rhombohedral graphite (C) (R-3m)
functional: r²SCAN+rVV10
lattice parameter along the a axis: 2.455 Å
c-axis lattice parameter: 9.973 Å
experiment: a = 2.461, c = 10.061 Å (graphite β, rhombohedral, hexagonal axes)

A15 Nb$_{3}$Si, point defect Cr$_{\mathrm{Si}}$, substituted fraction x = 1/8
functional: DFT (r2SCAN)
energy of substitution: 1.80 eV

BaZnOS (P3m1), point defect Cl$_{\mathrm{O}}$, substituted fraction x = 1/9
functional: vdW-DF-C09
remark: doubtful: it includes the strain energy of another functional's geometry
energy of substitution: 2.74 eV

DyTi$_{2}$In$_{3}$Ga (Fmm2)
functional: DFT (PBEsol)
electronic density of states near the Fermi level (within about 0.4 eV): 1.516 states/eV per atom
degree of spin polarisation around E$_{F}$: -41.26 %
maximum local spin moment: 4.667 μ_B
ΔH$_{mix}$ relative to DyTi$_{2}$Ga$_{4}$ (I4/mmm) and DyTi$_{2}$In$_{4}$ (I4/mmm): 19.06 meV/atom

W8Ge2GaSi13 (I4mm), close pair
functional: optB88-vdW
electronic density of states near the Fermi level (within about 0.4 eV): 0.207 states/eV per atom

KO$_{3}$I(010) surface (P2$_{1}$/m), 12.7-Å-thick slab
functional: DFT (PBEsol)
calculated minimum direct band gap: 3.467 eV
experiment: bulk KO3I (P1): optical gap = 4.02 eV (single crystal, 298 K, optical absorption edge)

MgCu$_{2}$Zn$_{4}$(0001) surface (R-3m), 18.5-Å-thick slab
functional: DFT-LDA
electronic density of states near the Fermi level (within about 0.2 eV): 0.284 states/eV per atom

Li2CaAg2As2 (R-3m)
functional: hybrid DFT (HSE06)
remark: doubtful: it includes the strain energy of another functional's geometry
ΔE$_{f}$: -0.70 eV/atom

AcOH (F-43m), (110) surface, 6.2 Å film
functional: DFT (r2SCAN)
specific surface energy: 0.79 J/m^2

FeCo$_{4}$ (I4/m)
functional: DFT-LDA
electronic density of states near the Fermi level (within about 0.2 eV): 1.346 states/eV per atom
degree of spin polarisation around E$_{F}$: -78.00 %
maximum local spin moment: 2.628 μ_B

Au$_{2}$CuSn$_{3}$ (Cmcm)
functional: rev-vdW-DF2
remark: doubtful: it includes the strain energy of another functional's geometry
ΔE$_{f}$: -0.13 eV/atom

AgCu$_{4}$Al$_{3}$(11-20) surface (P3m1), 6.8-Å-thick slab
functional: BEEF-vdW
electronic density of states near the Fermi level (within about 0.2 eV): 0.340 states/eV per atom